Computed values

Q: What does MS0 give for tetragonal Ce4CuGa6Pd8Pt in I-42m (remark: doubtful: it includes the strain energy of another functional's geometry)?
A: The energy of mixing from Ce2Pd4CuGa3 and Ce2Pd4PtGa3 in the P-4m2 structure is -13.39 meV/atom.